1. rhombohedral Cu3VTe3Se [R3m]: r2SCAN meta-GGA average volume per atom 26.3 Å3/atom
2. orthorhombic RhSn11Ge3SbO32 [Fmm2]: r2SCAN meta-GGA magnetization M 0.00 μB per atom
3. rhombohedral W6MoSi14N28 [R3]: HSE06 hybrid DFT calculated energy gap 2.54 eV
4. tetragonal TiNiCu intermetallic [I4mm]: r2SCAN meta-GGA average volume per atom 12.6 Å3/atom
5. triclinic Cs6RbSiAs7S15 [P-1]: r²SCAN+rVV10 calculated energy gap 1.75 eV
6. cubic Tb4TaAl12 intermetallic [Im-3m]: r2SCAN meta-GGA average volume per atom 19.6 Å3/atom
7. Zr2GaAl3 [P63/mmc]: r2SCAN meta-GGA average volume per atom 17.4 Å3/atom
8. hexagonal Mo3Au2N2 (molybdenum gold nitride) [P6_3/mmc]: r²SCAN, quasi-harmonic to first order α_c (300 K, r²SCAN) 9.5 ppm/°C
9. trigonal BiSbSiO6 [P312], (10-11)-oriented surface: r2SCAN meta-GGA surface energy σ 0.96 J/m^2
10. hexagonal LaYS2F2 [P6_3mc]: r²SCAN+rVV10 average volume per atom 21.3 Å3/atom
11. HfV9O25 [P-1]: r²SCAN+U bulk modulus 37 GPa
12. orthorhombic BaCoN (barium cobalt nitride) [Pnma]: r2SCAN meta-GGA max. atomic moment 1.46 Bohr magnetons, magnetization 0.00 T, absolute value of the spin polarization at E_F 0.00 %
13. Hg2Zn2Sn3GeP8 [P-4]: r²SCAN+rVV10 E_form -0.13 eV/atom
14. tetragonal BiAuCl4 (bismuth gold chloride) [P4_122]: r2SCAN meta-GGA theoretical density 4.30 g cm⁻³, E_compound − E_competing phases 61 meV per atom, atomization energy per atom 2.60 eV/atom
15. monoclinic Cd2AlTaO6 (cadmium aluminum tantalum oxide) [P2_1/c]: an optimally tuned hybrid with spin-orbit coupling calculated energy gap 4.64 eV
16. orthorhombic Ba2SnTe4 (barium tin telluride) [Ama2]: r²SCAN+rVV10 modulus of rigidity (G) 12 GPa, Young's modulus 31 GPa